First-principles data

## Ga2Al10SiAs5Sb6 (Cm), far pair
r2SCAN results
minimum distance between the two silicon atoms: 7.320 Å

## Ta9Pd25Si2 (tantalum palladium silicide) (#5), far configuration
r2SCAN results
minimum distance between the two silicon atoms: 4.773 Å